Relaxed structures from a DFT study of the step O-H* + SiMe3(OMe) → O-SiMe2(OMe)* + CH4 on amorphous SiO2 with 4.1 OH per nm²

They can include metastable forms, forms that only their symmetry keeps from distorting, and reference structures, such as a clean host or a free molecule. Many lattices were held, and may come from another functional. Learned potentials proposed many of the starting structures, and made any amorphous part.

A slab (3 C, 20 H, 61 O and 30 Si atoms), relaxed in r2SCAN+rVV10 with the first 34 atoms held:
114
Lattice="12.0481 0 0 -0.1842 12.0409 0 0 0 23" pbc="T T F"
H 6.495 8.504 4.75
H 5.891 4.253 4.939
H 1.397 2.37 4.971
H 11.44 11.547 4.986
O 0.269 11.591 5.368
O 0.771 2.226 5.683
O 8.161 3.645 5.842
H 10.633 4.226 5.962
Si 6.606 3.958 6.186
Si 6.571 8.685 6.199
Si 0.771 0.764 6.404
O 7.192 10.182 6.494
H 2.94 4.14 6.634
Si 9.444 3.98 6.777
O 7.549 7.546 6.842
O 5.076 8.57 6.836
O 5.941 2.668 6.897
O 2.237 0.405 6.96
O 6.488 5.182 7.231
O 9.145 0.083 7.454
O 11.695 0.874 7.534
O 9.067 5.368 7.56
O 3.884 10.753 7.625
O 9.703 2.679 7.701
Si 7.654 6.183 7.718
Si 7.948 10.878 7.75
Si 3.326 0.06 8.097
Si 10.2 1.178 8.051
Si 4.285 9.267 8.062
O 8.806 9.659 8.397
O 2.968 8.441 8.585
O 6.863 11.426 8.851
O 5.329 9.28 9.312
O 2.308 11.819 9.435
Si 3.018 4.294 8.078
O 3.002 5.889 8.214
O 4.47 1.166 8.411
Si 5.367 2.516 8.42
O 4.389 3.752 8.74
O 1.812 3.576 8.894
O 7.319 6.415 9.287
Si 2.845 7.021 9.325
O 6.531 2.617 9.559
O 10.355 1.095 9.652
O 1.399 6.791 10.03
Si 9.195 9.471 9.966
O 11.731 3.285 10.292
O 4.13 7.029 10.33
O 10.682 9.993 10.253
Si 1.299 3.31 10.409
O 9.045 3.185 10.515
O 9.002 7.956 10.459
Si 7.109 11.492 10.455
Si 10.455 2.368 10.658
Si 7.656 7.079 10.717
Si 4.961 8.4 10.661
O 7.975 0.861 10.792
Si 7.615 2.434 10.757
Si 2.007 0.276 10.891
O 8.174 10.356 10.855
O 1.943 1.913 10.972
O 0.333 11.777 11.131
O 6.407 7.997 11.24
O 1.709 4.572 11.38
Si 1.179 6.119 11.497
O 5.861 11.335 11.474
O 3.97 9.261 11.599
Si 11.419 10.569 11.571
O 7.943 6.05 11.922
O 2.764 11.629 12.025
O 10.732 1.837 12.149
O 11.727 6.11 12.121
O 0.215 9.31 12.132
O 7.139 2.768 12.266
O 1.971 7.173 12.464
O 10.352 11.231 12.624
Si 3.371 10.277 12.708
Si 1.169 8.446 13.129
Si 5.957 11.291 13.127
Si 10.32 0.704 13.227
H 8.023 10.425 13.243
Si 8.253 6.475 13.478
O 9.721 7.196 13.489
O 8.775 0.986 13.597
Si 7.394 1.875 13.627
H 1.795 2.374 13.559
Si 11.202 6.574 13.616
O 2.282 9.499 13.633
O 7.139 10.277 13.604
O 6.245 0.741 13.702
O 4.574 10.692 13.688
H 7.047 8.358 13.875
H 2.08 4.056 14.048
O 7.124 7.42 14.11
O 0.165 7.733 14.188
C 1.802 3.064 14.407
O 8.367 5.13 14.39
O 11.277 0.834 14.507
O 11.077 5.314 14.619
H 11.71 4.559 14.718
H 9.291 4.983 14.679
H 7.544 3.742 14.794
O 7.29 2.801 14.922
O 0.502 3.153 15.005
H 2.541 2.735 15.142
Si 11.814 1.829 15.701
H 1.78 0.44 16.038
H 9.621 2.919 16.019
C 0.998 0.86 16.676
C 10.397 2.501 16.667
H 0.503 0.022 17.175
H 9.92 1.706 17.247
H 1.478 1.47 17.446
H 10.722 3.28 17.362

A slab (3 C, 20 H, 61 O and 30 Si atoms), relaxed in rev-vdW-DF2 with the first 34 atoms held:
114
Lattice="12.0481 0 0 -0.1842 12.0409 0 0 0 23" pbc="T T F"
H 6.495 8.504 4.75
H 5.891 4.253 4.939
H 1.397 2.37 4.971
H 11.44 11.547 4.986
O 0.269 11.591 5.368
O 0.771 2.226 5.683
O 8.161 3.645 5.842
H 10.633 4.226 5.962
Si 6.606 3.958 6.186
Si 6.571 8.685 6.199
Si 0.771 0.764 6.404
O 7.192 10.182 6.494
H 2.94 4.14 6.634
Si 9.444 3.98 6.777
O 7.549 7.546 6.842
O 5.076 8.57 6.836
O 5.941 2.668 6.897
O 2.237 0.405 6.96
O 6.488 5.182 7.231
O 9.145 0.083 7.454
O 11.695 0.874 7.534
O 9.067 5.368 7.56
O 3.884 10.753 7.625
O 9.703 2.679 7.701
Si 7.654 6.183 7.718
Si 7.948 10.878 7.75
Si 3.326 0.06 8.097
Si 10.2 1.178 8.051
Si 4.285 9.267 8.062
O 8.806 9.659 8.397
O 2.968 8.441 8.585
O 6.863 11.426 8.851
O 5.329 9.28 9.312
O 2.308 11.819 9.435
Si 3.003 4.29 8.081
O 2.941 5.896 8.203
O 4.475 1.169 8.431
Si 5.368 2.53 8.435
O 4.391 3.781 8.763
O 1.798 3.542 8.893
O 7.31 6.399 9.302
Si 2.824 7.021 9.34
O 6.537 2.637 9.581
O 10.355 1.094 9.668
Si 9.21 9.458 9.973
O 1.371 6.819 10.07
O 11.731 3.306 10.322
O 4.132 7 10.336
O 10.706 9.99 10.258
Si 1.31 3.308 10.433
O 9.031 7.93 10.471
Si 7.109 11.488 10.47
O 9.044 3.21 10.554
Si 10.455 2.372 10.689
Si 7.665 7.062 10.741
Si 4.959 8.389 10.671
O 7.977 0.863 10.834
Si 7.608 2.449 10.799
Si 2.029 0.27 10.916
O 8.182 10.343 10.876
O 1.971 1.915 11.014
O 0.344 11.778 11.177
O 6.415 7.999 11.266
O 1.739 4.576 11.405
Si 1.176 6.121 11.544
O 5.857 11.319 11.503
O 3.95 9.239 11.619
Si 11.42 10.56 11.607
O 7.942 6.033 11.966
O 2.799 11.634 12.059
O 10.746 1.842 12.192
O 11.715 6.094 12.178
O 0.206 9.285 12.18
O 7.115 2.788 12.315
O 1.985 7.16 12.53
O 10.332 11.218 12.662
Si 3.384 10.263 12.752
Si 1.17 8.437 13.197
Si 5.98 11.274 13.168
Si 10.325 0.706 13.279
H 8.074 10.415 13.263
Si 8.231 6.476 13.537
H 1.835 2.379 13.625
O 9.708 7.211 13.558
O 7.188 10.268 13.646
O 8.776 1.008 13.667
Si 7.376 1.89 13.689
Si 11.191 6.565 13.686
O 2.281 9.508 13.704
O 4.603 10.644 13.744
O 6.229 0.735 13.754
H 7.038 8.38 13.939
H 2.109 4.075 14.121
O 7.082 7.424 14.161
O 0.167 7.724 14.275
C 1.835 3.073 14.481
O 8.352 5.127 14.464
O 11.304 0.81 14.561
H 9.292 4.981 14.745
O 11.053 5.292 14.694
H 11.706 4.535 14.796
H 7.52 3.763 14.873
O 7.244 2.815 14.997
O 0.527 3.153 15.082
H 2.584 2.747 15.22
Si 11.841 1.805 15.776
H 1.826 0.407 16.084
H 9.613 2.862 16.122
C 1.043 0.823 16.737
C 10.414 2.459 16.762
H 0.362 12.015 17.235
H 9.963 1.649 17.359
H 1.529 1.434 17.514
H 10.74 3.252 17.454

A slab (3 C, 20 H, 61 O and 30 Si atoms), relaxed in PBEsol with the first 34 atoms held:
114
Lattice="12.0481 0 0 -0.1842 12.0409 0 0 0 23" pbc="T T F"
H 6.495 8.504 4.75
H 5.891 4.253 4.939
H 1.397 2.37 4.971
H 11.44 11.547 4.986
O 0.269 11.591 5.368
O 0.771 2.226 5.683
O 8.161 3.645 5.842
H 10.633 4.226 5.962
Si 6.606 3.958 6.186
Si 6.571 8.685 6.199
Si 0.771 0.764 6.404
O 7.192 10.182 6.494
H 2.94 4.14 6.634
Si 9.444 3.98 6.777
O 7.549 7.546 6.842
O 5.076 8.57 6.836
O 5.941 2.668 6.897
O 2.237 0.405 6.96
O 6.488 5.182 7.231
O 9.145 0.083 7.454
O 11.695 0.874 7.534
O 9.067 5.368 7.56
O 3.884 10.753 7.625
O 9.703 2.679 7.701
Si 7.654 6.183 7.718
Si 7.948 10.878 7.75
Si 3.326 0.06 8.097
Si 10.2 1.178 8.051
Si 4.285 9.267 8.062
O 8.806 9.659 8.397
O 2.968 8.441 8.585
O 6.863 11.426 8.851
O 5.329 9.28 9.312
O 2.308 11.819 9.435
Si 3.009 4.291 8.09
O 2.958 5.896 8.211
O 4.472 1.17 8.414
Si 5.368 2.527 8.429
O 4.396 3.775 8.763
O 1.806 3.554 8.91
O 7.319 6.397 9.3
Si 2.832 7.022 9.344
O 6.535 2.62 9.572
O 10.368 1.091 9.661
Si 9.2 9.463 9.974
O 1.385 6.806 10.074
O 11.733 3.302 10.326
O 4.13 7.009 10.343
O 10.694 9.983 10.274
Si 1.308 3.307 10.441
O 9.05 3.198 10.54
O 9.024 7.935 10.459
Si 7.112 11.487 10.468
Si 10.459 2.364 10.68
Si 7.664 7.07 10.734
Si 4.96 8.394 10.666
O 8.001 0.854 10.802
Si 7.619 2.431 10.775
Si 2.021 0.268 10.909
O 8.171 10.338 10.881
O 1.956 1.909 11.015
O 0.344 11.762 11.16
O 6.412 7.996 11.254
O 1.738 4.566 11.417
Si 1.195 6.115 11.55
O 5.864 11.351 11.507
O 3.973 9.25 11.624
Si 11.427 10.55 11.609
O 7.948 6.055 11.964
O 2.789 11.63 12.047
O 10.749 1.829 12.179
O 11.741 6.089 12.193
O 0.217 9.279 12.176
O 7.121 2.767 12.285
O 2.006 7.159 12.524
Si 3.387 10.272 12.742
O 10.365 11.211 12.681
Si 1.185 8.432 13.184
Si 5.971 11.303 13.168
Si 10.331 0.7 13.267
H 8.052 10.455 13.283
Si 8.252 6.519 13.523
O 9.734 7.239 13.526
O 8.771 0.962 13.62
O 7.161 10.278 13.646
Si 7.404 1.887 13.66
H 1.738 2.611 13.69
Si 11.204 6.577 13.685
O 2.295 9.503 13.689
O 4.589 10.686 13.739
O 6.238 0.757 13.772
H 7.08 8.446 13.91
O 7.126 7.489 14.142
O 0.191 7.724 14.272
H 1.976 4.254 14.363
O 8.374 5.18 14.462
O 11.279 0.849 14.565
C 1.702 3.217 14.612
H 9.333 5.061 14.729
O 11.019 5.329 14.708
H 7.63 3.807 14.775
O 7.358 2.852 14.939
H 11.633 4.532 14.857
O 0.387 3.222 15.179
H 2.438 2.827 15.335
Si 11.751 1.821 15.818
H 1.809 0.53 16.11
H 9.441 2.683 16.186
C 0.993 0.886 16.761
C 10.296 2.374 16.813
H 0.354 12.039 17.231
H 9.942 1.539 17.442
H 10.567 3.208 17.48
H 1.432 1.504 17.562
